First-principles data

compound	symmetry	theory	remark	net spin moment [μB per atom]
rubidium zinc hydride (Rb3ZnH5)	I4/mcm	DFT (r2SCAN)	-	0.00
CrP2O6	C2/c	hybrid DFT (HSE06)	-	0.00
monazite terbium orthophosphate	-	DFT (r2SCAN)	4f moments left out	0.00
intermetallic CaPtIn2	Cmcm	DFT (r2SCAN)	-	0.00
Tm2S3	Ia-3	DFT (r2SCAN)	4f moments left out	0.00
Heusler Ni2ZnGe	-	DFT (PBEsol)	-	0.00
Cd5TeSe4	I-4	DFT (r2SCAN)	-	0.00
rock salt ThGe	-	DFT (r2SCAN)	-	0.00
CaYRuH6	F-43m	DFT (r2SCAN)	-	0.00
indium aluminum antimonide (In3AlSb4)	P-43m	r²SCAN+rVV10	-	0.00
barium magnesium oxide (BaMgO2)	P3_121	DFT (r2SCAN)	-	0.00
lithium gallium vanadium oxide (LiGa2V3O8)	R-3m	hybrid DFT (HSE06)	-	0.00